Ac2GeCl2 [P-3m1], start: r²SCAN | G₀W₀@r2SCAN | minimum direct G0W0 band gap (r2SCAN starting point): 1.33 eV | minimum direct gap minus fundamental gap from G0W0 on top of r2SCAN: 0.07 eV
HgMo3Te2Se4 [P-6m2] | r2SCAN+rVV10 | static relative permittivity: 14.9
CdSrO2 [P3_121] | DFT (r2SCAN) | E_f: -2.01 eV per atom
potassium hydrosulfide (KHS) [P2_1/m] | rev-vdW-DF2 | crystal density: 1.77 g/cc | energy relative to competing phases: -119 meV per atom; vs measured: KHS (rhombohedral, R-3m): density 1.69 g/cm³ (directly measured, not from X-rays)
CoThB4 [Cmmm] | DFT (r2SCAN) | crystal density: 8.73 g/cc | energy relative to competing phases: 121 meV per atom | crystal binding energy relative to isolated atoms: 6.41 eV per atom | density of states at the Fermi energy: 0.16 per eV per atom
PtNiSi2Se2 [Pm] | r2SCAN+rVV10 | crystal density: 7.68 g/cc | crystal binding energy relative to isolated atoms: 4.86 eV per atom | density of states at the Fermi energy: 0.059 per eV per atom
MoHf2Ge2 [P4/mbm] | DFT (r2SCAN) | net magnetization: 0.00 μ_B/atom
LiCuTa2O6 [R3] | hybrid DFT (HSE06) | static relative permittivity: 56.7
Sr3Pd3GeP2 [P-62m], wavelength: 633, thickness: 10 | r2SCAN, for the best-conducting or the mean polarisation | lowest plasmon energy (best-conducting or mean polarization): 3.62 eV
Cu3Na3O2Te [R-3m] | DFT (r2SCAN) | E_f: -0.68 eV per atom
Be2ZnI4Br2 [P4_2/m] | r2SCAN+rVV10 | E_f: -0.81 eV per atom
IrRhLu2 [Fm-3m] | DFT-LDA | volume per atom: 17.6 Å3/atom
GaZr [I4_1/amd] | DFT (r2SCAN) | transport spin polarisation P_t (negative for minority spin): 0.0 % | lowest intraband plasma frequency over all polarization directions: 2.17 eV | largest principal plasma frequency: 3.67 eV | electron mean free path–resistivity product λρ_0: 19.7 10⁻¹⁶ Ω m² | ρ × λ (best axis): 15.4 10⁻¹⁶ Ω m² | resistivity × electron MFP, worst axis: 44.2 10⁻¹⁶ Ω m²
Ag2HF3 [P-1] | DFT (r2SCAN) | net magnetization: 0.00 μ_B/atom
GaRhNbLi [F-43m] | r2SCAN+rVV10 | energy relative to competing phases: -79 meV per atom
BiRbSe2 [R-3m] | r2SCAN+rVV10 | minimum optical vibrational frequency: 52 1/cm | highest phonon frequency at Γ with the non-analytical term correction: 182 1/cm | total hyperbolic bandwidth: 77 1/cm
In3Ho [Pm-3m] | DFT (r2SCAN) (remark: 4f moments left out) | net magnetization: 0.00 μ_B/atom
Au4Ca3P4 [P-3m1] | r2SCAN+rVV10 | net magnetization: 0.00 μ_B/atom
ReNaKH9 [P-62m] | r2SCAN+rVV10 | crystal density: 3.54 g/cc | energy relative to competing phases: 5 meV per atom | crystal binding energy relative to isolated atoms: 2.90 eV per atom
TlInBi [P63/mmc] | anisotropic Eliashberg theory in PBEsol | anisotropic Eliashberg T_c: 4.1 K
SrMg2Ge2 [I4/mmm] | DFT (r2SCAN) | net magnetization: 0.00 μ_B/atom
BiAuNa2 [Cmcm] | r2SCAN+rVV10 | volume per atom: 26.1 Å3/atom
Al2Ba3N4 [Pnna] | hybrid DFT (HSE06) | calculated minimum direct band gap: 2.70 eV
MnAlSi [Fdd2] | r2SCAN+rVV10 | E_f: -0.28 eV per atom